First-principles data

formula & case & theory & remark & result \\
\hline
HI* + F* → HF* + I* on Rh(111) (11.9 F/nm² precoverage) & in-plane cell area 1.01 nm² & harmonic transition-state theory on r²SCAN+rVV10//rev-vdW-DF2 & the same calculation in rev-vdW-DF2 missed its lab check on clean surfaces' barriers; an adsorbed state may be short-lived; the path may rise further; only an estimate, as no saddle converged; the slab's lower magnetic state isn't used & log10 kb (s⁻¹ per site, unit coverages) at 300 °C -7.8 \\
short-circuited ZrB2(0001)/HfO2(001)/ZrB2(0001) capacitor with a polar Pca2_1 film and Zr-terminated electrodes & single-domain film of 8 cation layers, sharp interfaces, ZrB2 (AlB2 structure) strained to the film lattice, P relative to cubic fluorite & HSE06 band edges on the r²SCAN+rVV10 line-up & this method missed its lab check & electron injection barrier at the electrode from which the polarization points away 1.58 eV; n-type Schottky barrier with polarisation pointing towards the interface 0.94 eV; depth of the valence-band maximum below the electrode Fermi level (P away from the interface) 4.53 eV; depth of the valence-band maximum below the electrode Fermi level (P toward the interface) 5.17 eV \\
SiO2(101) (α-cristobalite, single SiOH: 4.9 nm⁻²) & C atom (in a molecule with no bond to the surface; bonded to N and 3 C; one of 2 alike) of intact adsorbed W(NtBu)2(NMe2)2, at a coverage of 0.61/nm² & HSE06 ΔSCF on r²SCAN+rVV10 geometries & its lab check passed, but had no case like this & C 1s BE (vs. E_vac of the adsorbate-free surface, one-point calibration to experiment) 291.37 eV \\
amorphous In-Ga-Zn oxide (In:Ga:Zn = 1:2:1) & O atom (bonded to 1 In and 2 Ga; to 1 In, 2 Ga and 1 Zn without the defect; 2.64 Å from the defect) at an O vacancy (charge +2; the missing O was bonded to 2 In, 1 Ga and 1 Zn; nearest metals In at 2.3 Å, In at 2.5 Å, Ga at 2.5 Å, Zn at 2.5 Å and In at 3.3 Å) & DFT-r2SCAN & not checked against measurements; a learned potential made the glass; without the cell's charged background, about 0.2 eV higher per unit of positive charge; with the core hole its sign may differ & initial-state O 1s binding energy relative to the average for oxygen in the defect-free film 0.99 eV; ΔEB(O 1s, initial state) with respect to the same site in the defect-free cell 0.37 eV \\